Compound; Case; Method; Remark; Result
the reaction TiF4* + Si* → TiF3* + SiF* on Si/Ti-terminated Ti5Si3(0001); -; r2SCAN+rVV10//rev-vdW-DF2; "this method puts whole depositions too far uphill; run without spin, with rev-vdW-DF2's change with spin added; the program warned about an electronic state"; surface reaction energy ΔE, each adsorbate in its own cell 0.00 eV
the reaction Al(acac)(CH3)* → Al(acac)* + CH3* on Al-terminated NiAl(100); acac: acetylacetonate; rev-vdW-DF2; this method puts whole depositions too far uphill; surface reaction energy ΔE, each adsorbate in its own cell 0.50 eV
H-covered Ge(001)-2×1; reaction CH3(g) + H* → CH4(g) (abstraction by a radical) at a surface Sn atom next to Ge, 2.56 nm² cell; HSE06-D3(BJ)//r2SCAN+rVV10; not checked against measurements; "reaction energy with both reactants and products at infinite separation -1.93 eV; pre-desorption reaction energy, from separated reactants to adsorbed products -2.11 eV; E_des (product) 0.18 eV"
Al2SiO5 glass; reaction Al-O + HCl → Al-Cl + H-O of one molecule with one Al-O bond, one typical site: 1.81 Å bond, attacked Al with 4 O neighbors, leaving O with 1 Si and 2 Al neighbors, angles to the bond 112° and 122°; r2SCAN on r2SCAN+rVV10 geometries; "the same calculation in r2SCAN+rVV10 missed its lab check on reaction energies; a learned potential made the glass; other bonds change too; the search is unsure in glasses with a metal"; reaction energy relative to the gas-phase molecule and the pristine glass (negative = exothermic) 1.64 eV
the reaction O2* → 2 O* on Rh(111) precovered with 1.3 hfac per nm²; 1.57 nm² cell, hfac: hexafluoroacetylacetonate; rev-vdW-DF2; not checked against measurements; surface reaction energy ΔE, each adsorbate in its own cell -2.62 eV
HfAl2O5 glass; reaction Al-O + HCl → Al-Cl + H-O of one molecule with one Al-O bond, at a representative 1.8 Å Al–O bond, with the attacked Al coordinated by 5 O, and the leaving O by 2 Al and 1 Hf at 101° and 103° to that bond; r2SCAN+rVV10; "this method missed its lab check on reaction energies; a learned potential made the glass; other bonds change too; the search is unsure in glasses with a metal; the molecule falls apart with no barrier; the attacked bond doesn't fully break; includes a lasting rearrangement of the glass"; reaction energy relative to the gas-phase molecule and the pristine glass (negative = exothermic) 2.55 eV
elementary step CH3CHCH2N(CH3)CH3* + * → CH3CHCHN(CH3)CH3* + H* on Ni2Al3(10-11) with Al termination; -; optB88-vdW//rev-vdW-DF2; not checked against measurements; surface reaction energy ΔE, each adsorbate in its own cell -0.15 eV
amorphous AlN; reaction Al-N + H2S → Al-SH + H-N of one molecule with one Al-N bond, lowest found in a search over such bonds; r2SCAN on r2SCAN+rVV10 geometries; "the same calculation in r2SCAN+rVV10 missed its lab check on reaction energies; a learned potential made the glass; the search is unsure in glasses with a metal; the attacked bond doesn't fully break"; reaction energy relative to the gas-phase molecule and the pristine glass (negative = exothermic) 0.68 eV